Formula & Functional & Remark & Result & experiment \\
\hline
film of tetragonal SrTiN2(001) on pyrochlore La2Sn2O7(100) & r²SCAN+rVV10 & - & work of separation 1.10 J/m² & - \\
film of tetragonal AgAlS2(101) on chalcopyrite MgGeP2(101), lattice match 2 & r²SCAN+rVV10 & - & work of separation 1.01 J/m²; interface dipole 0.82 eV & - \\
film of chalcopyrite CuInTe2(001) on tetragonal InGaSb2(001) [zincblende (100)], lattice match 3 & r²SCAN+rVV10 & - & work of separation 1.37 J/m² & - \\
Ag(001) bonded to layered boron nitride-type BN(0001) & r²SCAN+rVV10 & this method failed its lab check & work of separation 0.46 J/m²; work of adhesion (at most twice the metal's surface energy) 0.46 J/m² & Ag on BN (cubic): work of adhesion 0.18 J/m² (polycrystal, liquid metal, high pressure high temperature contact, from solidified droplets, wetting angle) \\
Pm-3m NdHg(100) on I41md NbAs(001) & r²SCAN+rVV10 & the work of separation and contact potential missed their lab checks & work of separation 2.54 J/m²; contact potential -1.28 eV & - \\
Cu(001) bonded to α-cristobalite-type SiO2(111) & r²SCAN+rVV10 & this method failed a lab check: a work of adhesion's change between two substrates & work of separation 0.31 J/m²; work of adhesion (at most twice the metal's surface energy) 0.31 J/m²; contact angle 148 degrees & Cu on SiO2: work of adhesion 0.5 J/m² (1423 K, liquid metal, contact angle) \\
film of tetragonal TaP(001) on rhombohedral MoS2(0001) & r²SCAN+rVV10 & this method failed a lab check: work of separation & work of separation 0.49 J/m² & - \\
Cr(110) bonded to Mo2C(101) & r²SCAN+rVV10 & - & work of separation 4.01 J/m²; work of adhesion (at most twice the metal's surface energy) 4.01 J/m²; contact angle 74 degrees & - \\
film of orthorhombic Mo2C(010) on β-Li3Sb(111) & r²SCAN+rVV10 & this method failed a lab check: work of separation & work of separation 1.89 J/m² & - \\
film of tetragonal MnIr(110) on tetragonal NbP(001) & r²SCAN+rVV10 & the work of separation and contact potential missed their lab checks & work of separation 3.68 J/m²; contact potential 0.26 eV & - \\
film of tetragonal NbAs(001) on tetragonal Ir3Si(001) & r²SCAN+rVV10 & the work of separation and contact potential missed their lab checks & work of separation 4.18 J/m² & - \\
film of monoclinic Co2Al9(101) on monoclinic NdCuS2(001) & r²SCAN+rVV10 & this method failed a lab check: work of separation & work of separation 1.16 J/m² & - \\
film of monoclinic Ni3Sn4(100) on TiO2(112) (I41/amd) & r²SCAN+rVV10 & this method failed a lab check: work of separation & work of separation 0.81 J/m² & - \\
Al(111) bonded to Mo2C(101) & r²SCAN+rVV10 & this method failed its lab check & work of separation 3.27 J/m²; work of adhesion (at most twice the metal's surface energy) 2.06 J/m²; contact angle 0 degrees & - \\
film of SiC(111)B (F-43m) on monoclinic V2O5(001) & r²SCAN+rVV10 & - & work of separation 1.30 J/m²; shortest distance across 1.61 Å; interface dipole -2.26 eV & - \\
Pt(001) bonded to α-silicon nitride-type Si3N4(10−10) & r²SCAN+rVV10 & this method failed its lab check & work of separation 2.25 J/m²; work of adhesion (at most twice the metal's surface energy) 2.25 J/m²; contact angle 93 degrees & - \\
film of rhombohedral double perovskite Ba2BiSbO6(01-12) on tetragonal PbF4(001) & r²SCAN+rVV10 & - & work of separation 2.32 J/m²; shortest distance across 2.58 Å & - \\
film of orthorhombic Nb2C(100) on trigonal SiO2(10-10) & r²SCAN+rVV10 & this method failed a lab check: work of separation & work of separation 1.96 J/m² & - \\
Pt(111) bonded to AlPO4(10−12) & r²SCAN+rVV10 & this method failed a lab check: a work of adhesion's change between two substrates & work of separation 0.73 J/m²; work of adhesion (at most twice the metal's surface energy) 0.73 J/m²; contact angle 131 degrees & - \\
film of tetragonal MgSiAs2(001) on cubic GaAs(100), lattice match 2 & r²SCAN+rVV10 & - & work of separation 2.11 J/m²; interface dipole -0.16 eV & - \\
film of TiO2(110) (P42/mnm) on rhombohedral CuInO2(01-12) & r²SCAN+rVV10 & - & work of separation 0.57 J/m²; interface dipole 0.40 eV & - \\
Cm AlGa3N4(010) [wurtzite (11-20)] on P3121 GeO2(10-10) & r²SCAN+rVV10 & - & work of separation 2.34 J/m²; interface dipole -1.87 eV & - \\
film of orthorhombic antiperovskite Ba3GeO(010) on cubic Cu3NbS4(100) & r²SCAN+rVV10 & - & work of separation 0.94 J/m² & - \\
Rh(111) on Mo2C(101) (ζ-Fe2N structure) & r²SCAN+rVV10 & this method failed its lab check & work of separation 4.36 J/m²; work of adhesion (at most twice the metal's surface energy) 4.36 J/m²; contact angle 51 degrees & - \\